Calculated properties

(010)-oriented Cu2SiTe3 surface (Cc, monoclinic), 6.2 Å film
functional: mBEEF
computed E_gap: 0.00 eV

HfPd6Zn5 (Cmmm), (010) surface, 6.0 Å film
functional: HSE06 hybrid DFT
computed E_gap: 0.00 eV

(100)-oriented BaCuSi surface (P4/nmm, tetragonal), 4.2 Å film
functional: rVV10
computed E_gap: 0.00 eV

(010)-oriented W2CoNi surface (C2/m, monoclinic), 5.5 Å film
functional: PBEsol+DMFT
computed E_gap: 0.00 eV

(110)-oriented IrPt4Ni5 surface (P4/mmm, tetragonal), 7.6 Å film
functional: DFT (PBEsol)
computed E_gap: 0.00 eV

La8Sb3As2S3 (C2/m)
functional: MS1
computed E_gap: 0.00 eV

Ca3ScTi2O9 (P-3m1)
functional: HSE06 hybrid DFT
computed E_gap: 0.00 eV

Co6Al7Ga (Pm)
functional: N12
computed E_gap: 0.00 eV

(100)-oriented ZnO surface (I4/m, tetragonal), 8.2 Å film
functional: HSE06 hybrid DFT
computed E_gap: 3.01 eV
observed: bulk ZnO (wurtzite, P63mc): band gap 3.2 eV

(100)-oriented BaSrCa2Sb2O surface (I4mm, tetragonal), 9.6 Å film
functional: HISS
computed E_gap: 0.70 eV

Sc6NiZn5 (Cmmm, orthorhombic)
functional: HISS
computed E_gap: 0.00 eV

(010)-oriented K2AgVS4 surface (Fddd, orthorhombic), 12.8 Å film
functional: HSE06 hybrid DFT
computed E_gap: 1.92 eV

Au3Sn (Cmcm, orthorhombic)
functional: AM05
computed E_gap: 0.00 eV

ordered CdS0.6Te0.4 (R3m, rhombohedral)
functional: HISS
computed E_gap: 1.00 eV
observed: CdS0.6Te0.4 (alloy): optical gap 1.54 eV (film, direct allowed transition, Tauc plot)

V2Pd (P4/nmm)
functional: GAM
computed E_gap: 0.00 eV

LiMgCl2Br (P21/m, monoclinic)
functional: sX-LDA
computed E_gap: 5.52 eV

PdNiF6 (R-3), (10-10) surface, 4.3 Å film
functional: HSE06 hybrid DFT
remark: doubtful: the run may have ended in a false, metastable or unconverged electronic or spin state
computed E_gap: 0.00 eV

(10-10)-oriented ZrRh3Zn2 surface (P-3m1, trigonal), 3.8 Å film
functional: HSE06 hybrid DFT
computed E_gap: 0.00 eV

(001)-oriented FeNiSe4 surface (P21/c, monoclinic), 11.5 Å film
functional: HSE06 hybrid DFT
remark: doubtful
computed E_gap: 0.39 eV

K2PbSn2Se4 (C2/m)
functional: GW (G₀W₀@PBEsol)
computed E_gap: 1.18 eV

BaGaGeSb3 (P21/m, monoclinic)
functional: DFT (PBEsol)
remark: doubtful: it relaxed to a cell whose proportions differ from the given one's by over 8%
computed E_gap: 0.00 eV

CoPt3Cu8Al2 (Pm)
functional: PBEsol+DMFT
computed E_gap: 0.00 eV

CaNi2P4 (Fddd), (010) surface, 6.9 Å film
functional: HISS
computed E_gap: 0.00 eV

ZrTaSi (P4/nmm)
functional: HISS
computed E_gap: 0.00 eV